First-principles data

* cubic Co (cobalt metal) [Fm-3m, no. 225], Ti_Co-N_i pair, 108-site cell, d_pair = 3.08 Å, 3 host neighbors in common, CN(N–Co) = 6: r2SCAN change in the relaxation volume on pairing -0.4 Å³, largest displacement of a host atom 0.12 Å, Bader charge of Ti 1.32 e, shortest Ti-Co distance 2.51 Å, displacement of Ti off the lattice site 0.05 Å, Bader charge of N -1.21 e
* hexagonal Ti3SiC2 (titanium carbosilicide) [P6_3/mmc, no. 194], vanadium interstitial: PBEsol on r2SCAN geometries magnetic moment of V 0 μB
* a regular La-O bond near the interface of amorphous La2O3 on amorphous SiO2, 0.1 Å into the amorphous SiO2 from interface 1, total charge 0, reaction: La-O + H2O → La-OH + H-O: r2SCAN (remark: one path at one site in one model; the bonds that change differ from those named; an end point may not be fully relaxed; not checked against measurements) energy of the initial state relative to the neutral site alone and H2O in the gas -0.73 eV, energy of the transition state relative to the neutral site alone and H2O in the gas 1.99 eV, energy of the final state relative to the neutral site alone and H2O in the gas 1.83 eV
* Sc-doped tetragonal (P42/nmc) HfO2 with Sc on 12.5% of cation sites and compensating vacancies on 3.12% of O sites, in-plane cell vectors of the polar phase's (111) plane scaled by +2% biaxial strain, own orientation of lowest energy, one special quasi-random Hf28Sc4O62 cell: PBEsol (remark: the same calculation in r2SCAN+rVV10 missed its lab check; the tetragonal cell is distorted, and is tetragonal only on average) energy relative to the polar Pca21 film -8.3 meV per formula unit
* fluorinated wurtzite ZnO(10-10) with 11.9 F per nm², C atom (in C2H6Ga; bonded to 3 H and Ga; one of 2 alike) of reacted GaMe3 (split into C2H6Ga (on F and O) and CH3 (on Zn)), adsorbed at a surface density of 0.75 × 10¹⁴ per cm²: r2SCAN ΔSCF on r2SCAN+rVV10 geometries (remark: its lab check passed, but had no case like this; the surface is metastable, as it has a lower form; other products may be lower) core-level C 1s binding energy (from the vacuum level of the adsorbate-free surface, calibrated to one measured line) 289.80 eV
* gaseous GaMe(NMe2)2, name: bis(dimethylamido)(methyl)gallium: G0W0@ωB97X-D3(BJ)//ωB97X-D3(BJ) (remark: not checked against measurements) binding energy of occupied level 8 (counted from the highest, with levels of like energy grouped) 13.9 eV, binding energy of occupied level 9 (counted from the highest, with levels of like energy grouped) 14.8 eV, binding energy of occupied level 10 (counted from the highest, with levels of like energy grouped) 15.2 eV, binding energy of occupied level 11 (counted from the highest, with levels of like energy grouped) 15.6 eV, binding energy of occupied level 12 (counted from the highest, with levels of like energy grouped) 16.4 eV, binding energy of occupied level 13 (counted from the highest, with levels of like energy grouped) 19.8 eV
* orthorhombic Hf0.5Zr0.5O2 thin film between (111)-oriented TiN electrodes, Hf atom (bonded to 4 O at 2.00 to 2.17 Å, 1 H at 2.24 Å and 1 Ti at 2.96 Å; bonded to the added H; 2.8 Å into the orthorhombic Hf0.5Zr0.5O2 from the electrode's outer plane that the polarization points away from) at interstitial H (1.8 Å into the orthorhombic Hf0.5Zr0.5O2 from the electrode's outer plane that the polarization points away from) in a stack: r2SCAN ΔSCF (remark: atoms' shifts narrowly missed their lab check; one small model of the interface; the stack's own moments are left out; a final state screened by an electron from the metal, up to 1 eV under the poorly screened one; the oxide's binding energies are probably too high) difference of the Hf 4f binding energy from that of gaseous HfF4 (the solid's counted from the Fermi level, and the gas's from the vacuum level) -8.95 eV
* rutile tin(IV) oxide [P4_2/mnm, no. 136], Sb_Sn-Zn_Sn complex, charge +1, spin 1, about C1 symmetry, nucleus: O with 2 Sn at 2.17 to 2.18 Å and 1 Zn at 2.22 Å, 2.9 Å from the atom with the most spin: HSE06 net p spin on the atom (in its PAW sphere) 0.731 electrons
* bare RuAl(110) surface, surface Ru atom (bonded to H, 6 Al and 4 Ru, and to C and Ru of the adsorbate; 0.2 Å above the adsorbate-free surface's top heavy atom) beside intact adsorbed (2,4-dimethylpentadienyl)(ethylcyclopentadienyl)ruthenium, adsorbed at a surface density of 1.00 × 10¹⁴ per cm²: PBEsol ΔSCF on r2SCAN+rVV10 geometries (remark: its lab check passed, but had no case like this; partly dissociated, with a bond stretched by over 18%) core-level Ru 3d5/2 binding-energy shift (relative to the substrate's own line) 0.45 eV
* non-crystalline In–Ga–Zn oxide with [In]:[Ga]:[Zn] = 1:3:6, O atom (bonded to 1 In, 1 Ga and 2 Zn; to 1 In, 1 Ga and 1 Zn without the defect; 2.96 Å from the defect) at an O vacancy (charge +2; the missing O was bonded to 1 In and 3 Zn; nearest metals Zn at 2.0 Å, Zn at 2.0 Å, In at 2.4 Å, Zn at 2.5 Å and Zn at 2.9 Å): r2SCAN (remark: not checked against measurements; a learned potential made the glass; without the cell's charged background, about 0.2 eV higher per unit of positive charge; with the core hole its sign may differ) initial-state O 1s binding-energy shift (relative to its element's mean in the defect-free film) 0.17 eV, initial-state O 1s binding-energy shift (relative to the same atom without the defect) 0.44 eV
* orthorhombic HfO2 (hafnium(IV) oxide) [Pca2_1, no. 29], C_O center, 4-coordinate O site, mean O–Hf bond length 2.18 Å, spin-only moments 0 μB (charge +4) and 1 μB (charge +3), charge +4 in a higher-lying local minimum: DD-r2SCAN (remark: it has rearranged away from the named sites; from an extrapolated curve; such barriers missed their lab check, and real ones can be far lower) classical capture barrier from the configuration-coordinate curves (electron capture at charge +4) 1.56 eV
* SiO2 on Si0.5Ge0.5(001) strained to Si, Si atom (bonded to 3 O at 1.63 to 1.65 Å and 1 Si at 2.47 Å; 1.4 Å from the defect's centre; 5.9 Å into the amorphous SiO2 from the other interface) at an O vacancy (charge 0; 5.6 Å into the amorphous SiO2 from the interface) in a stack: HSE06 ΔSCF (remark: atoms' shifts narrowly missed their lab check; one small model of the interface; the alloy is an ordered stand-in; the frozen core made Si's shifts 12% too large in test molecules) core-level Si 2p binding-energy shift (relative to the same atom without the defect) -0.58 eV
* reaction Al(C2H5)3* → Al(C2H5)2* + C2H5* on Al/Ir-terminated IrAl(110) precovered with 9.8 F per nm², periodic surface cell of 1.02 square nanometres: optB88-vdW//rev-vdW-DF2 (remark: the same calculation in rev-vdW-DF2 missed its lab check on clean surfaces' barriers; the surface itself rearranges; an adsorbed state may be short-lived; it may split as it lands; the layer has a lower arrangement that the search missed; the saddle has no imaginary mode on a rigid slab; the search may have missed a lower arrangement of the layer; may include a further rebuilding of the surface) activation barrier from the adsorbed reactant 0.01 eV
* C-type (bixbyite) In2O3(111) without adsorbates, Cl atom (in ClF; bonded to F, and to O of the surface) of reacted ClF3 (split into ClF2 (on In and O) and F (on In)), adsorbed at a surface density of 0.56 × 10¹⁴ per cm²: r2SCAN ΔSCF on r2SCAN+rVV10 geometries (remark: not checked against measurements; other products may be lower) initial-state part of the Cl 2p3/2 shift (relative to Cl bonded to 3 F in gaseous ClF3) -1.26 eV
* hexagonal La2O3 [P-3m1], Rh on La's site: HSE06 distance from the Rh atom to its nearest neighbour, O (charge +4) 1.94 Å, displacement of the Rh atom from the lattice site (charge +4) 0.45 Å
* alpha-aluminum(III) oxide, Ta_Al center, total spin moment of 3 μB in the -1 charge state and 2 μB in the -2 charge state: HISS (remark: one vibration describes it poorly; such values missed their lab check) Huang Rhys factor (charge -1, from the geometry of charge -2) 50, effective phonon energy (charge -1, along the -1/-2 configuration coordinate) 45 meV, effective phonon energy (charge -2, along the -1/-2 configuration coordinate) 51 meV, emission width at 0 K (hole capture at charge -2) 0.60 eV
* SrF2(111), reaction Sr* + 2 F* + CF3COOH(g) → Sr vacancy + SrF(CF3COO)(g) + HF(g) at a top Sr atom (originally bonded to 7 F), 1.29 nm² cell: rev-vdW-DF2//r2SCAN+rVV10 (remark: r2SCAN+rVV10 missed its lab check on which materials etch) overall reaction energy per atom removed 5.70 eV
* zero-bias junction of FE Hf0.5Zr0.5O2(001) (Pca2_1) with N-terminated TiN(111) on both sides, 8 cation planes thick, ordered alloy, rock-salt TiN strained to fit the film, abrupt single-domain model, polarization counted from cubic fluorite, with 1/2 H added for each outermost cation at its top interface, polarized away from the top interface, at the interface that the polarization points toward: r2SCAN+rVV10 (remark: not checked against measurements; an electrode reconstructed; the film reconstructed here) areal density of contacts from the film's O to the electrode's Ti 1.3 per nm², shortest length of contacts from the film's O to the electrode's Ti 2.04 Å, mean length of contacts from the film's O to the electrode's Ti 2.04 Å, areal density of contacts from the film's Hf to the electrode's N 6.3 per nm², shortest length of contacts from the film's Hf to the electrode's N 2.23 Å, mean length of contacts from the film's Hf to the electrode's N 2.52 Å
* amorphous In-Ga oxide (In:Ga = 1:1), In atom (bonded to 6 O at 2.10 to 2.38 Å), defect-free, quenched sample 5: r2SCAN with semicore states (remark: such values missed their lab check, which had only other elements; a learned potential made the glass) quadrupole coupling C_Q of ¹¹⁵In 194 MHz
* bare GaAs(110), Mg atom (bonded to 7 C, and to As of the surface) of intact adsorbed MgCp2, coverage 0.74 per nm²: r2SCAN ΔSCF on r2SCAN+rVV10 geometries (remark: its lab check passed, but had no case like this; partly dissociated, with a bond stretched by over 18%; its calibration, in a metal, may not carry over) core-level Mg 2p3/2 binding energy (from the vacuum level of the adsorbate-free surface, calibrated to one measured line) 55.63 eV
* hexagonal gallium mononitride, Li_Ga-Si_Ga complex, charge +1, spin 1, about C1 symmetry, nucleus: N with 3 Ga at 1.94 to 1.95 Å and 1 Li at 2.31 Å, with the most spin, mean of 2 alike: DD-PBE0 on HSE06 geometries isotropic ¹⁴N hyperfine coupling a 11.7 MHz, axial ¹⁴N hyperfine coupling b (A∥ = a + 2b) 16.7 MHz, quadrupole coupling eQVzz/h of ¹⁴N 3.91 MHz, net spin on the atom (in its Voronoi cell) 0.717 electrons
* HfF4 in its bulk form [C2/c], etch reaction HfF4(s) + H2O(g) → HfF3(OH)(g) + HF(g): rev-vdW-DF2//r2SCAN+rVV10 (remark: only r2SCAN+rVV10 has a lab check's verdict) overall reaction energy per atom removed 2.45 eV
* amorphous phase of La2Si2O7, reaction Si-O + H2 → Si-H + H-O of one molecule with one Si-O bond, for cleavage of one typical Si–O bond of length 1.61 Å, Si center bound to 4 O, departing O bound to 1 Si and 2 La, angles at O of 95° and 139° to the bond: r2SCAN+rVV10 (remark: a learned potential made the glass; other bonds change too; the attacked bond doesn't fully break) zero-point correction to the transition-state energy (relative to the free gas and the empty glass) 0.14 eV, zero-point correction to the reaction energy (from the free gas and the empty glass) 0.25 eV
* Si on C's site near the interface of nitrided SiO2 on the polar faces of 4H-SiC, 3.1 Å into the 4H-SiC from interface 2, the C face, (000-1), of 4H-SiC against nitrided SiO2, at a site bonded to 4 Si: HSE06 (remark: one site in one model; this method missed its lab check; includes rebonding) mass-weighted displacement ΔQ between the charge states (0/-2) 10.1 amu^½ Å